- CrSeTa3Te7, two-dimensional structure: DFT (r2SCAN) (remark: doubtful: it includes the strain energy of another functional's geometry) enthalpy of mixing from the two-dimensional end members Ta3CrSe8 and Ta3CrTe8 of the same structure type 48.98 meV atom⁻¹